Calculated properties

a mean-field microkinetic model on rev-vdW-DF2 (worse than guessing on published processes) predicts that thermal ALD of TiN on N/Ti-terminated TiN(100) from Ti(N(CH3)2)3Cp, then NH3 (doses: 10 Pa for 2 s then 100 Pa for 10 s, with 5 s purges) (remark: this model missed its lab check; the model lacks some of a nitride's states, so a lack of growth may be false; growth from the precursor alone may be false; the model has no sink for the precursor's carbon, so any that stays limits growth; the precursor may go on decomposing, so the real window may end far lower; the film may be impure) has a T_min of the ALD window (scan range 50–400 °C) of 325 °C.